With r²SCAN, we obtain for orthorhombic AlMnSi (Pnma, No. 62) an effective mass of electrons of 1.30 m0. With r2SCAN+rVV10, we obtain for C14H12N6O6Zn (P21/c) an effective mass of electrons of 4.10 m0. Calculations on C22H18CdN8O8 (P-1) with r2SCAN+rVV10 yield an effective mass of electrons of 9.50 m0. With r2SCAN+rVV10, we obtain for tetragonal Br5Cl2Cs3Sr2 (I4/mmm, No. 139) an effective mass of electrons of 0.42 m0. Calculations on trigonal Br2CErY (P3m1, No. 156) with r2SCAN+rVV10 yield an effective mass of electrons of 0.50 m0. Calculations on rhombohedral Ca6O17P4Sr (R-3m, No. 166) with r²SCAN yield an effective mass of electrons of 0.64 m0. With r2SCAN+rVV10, we obtain for monoclinic CrCsP2Se7 (C2, No. 5) an effective mass of electrons of 1.10 m0. Calculations on wadsleyite (Mg2O4Si) with r²SCAN yield an effective mass of electrons of 0.41 m0. With r2SCAN+rVV10, we obtain for Ba2SiSe2S2 (P21/m) an effective mass of electrons of 0.64 m0. With r²SCAN, we obtain for alpha-MnS an effective mass of electrons of 1.50 m0. With r²SCAN, we obtain for cubic H6IrNaSr (F-43m, No. 216) an effective mass of electrons of 0.54 m0. With r²SCAN, we obtain for NaMg3Al6Si6O18(BO3)3(OH)4 (R3m) an effective mass of electrons of 0.53 m0. With r²SCAN, we obtain for rhombohedral AsNThZn (R-3m, No. 166) an effective mass of electrons of 0.50 m0. Calculations on CsHgScBr6 (P312) with r2SCAN+rVV10 yield an effective mass of electrons of 1.10 m0. Calculations on cubic CoCr2Se4 (Fd-3m, No. 227) with r²SCAN yield an effective mass of electrons of 2.00 m0. Calculations on monoclinic CrF6Zn2 (P21/c, No. 14) with r2SCAN+U yield an effective mass of electrons of 0.60 m0.